DFT results

formula; symmetry; case; method; atomic volume [Å3/atom]
PtTiSi; #62; under biaxial strain of +1% in the (010) plane; PET-MAD-S 1.6 (machine-learned potential); 14.9